DFT results

Calculations on cubic ordered Rb0.75Na0.25MgF3 (Im-3m) (under biaxial strain of +0.75% in the (111) plane) with PET-OMat-S (machine-learned potential) yield a strain-induced change in total energy of 0.642 meV per atom and an average in-plane stress (tensile positive) of 0.997 GPa.